Computed values

Task: estimate the r2SCAN+rVV10 result for a freestanding Hf0.5Zr0.5O2 membrane with (101) faces and 8 cation layers, derived from the polar oIII polymorph (Pca2_1) (polar axis c, Hf and Zr in alternate planes, with 3 NH3 taken up on each face per 37 Å² cell) (remark: not checked against measurements; it may have no barrier to the lower form; only metastable).
Answer: effective coordination number in cation layer 7 (counted from the polarization's positive face) 6.3 and effective coordination number in cation layer 8 (counted from the polarization's positive face) 6.4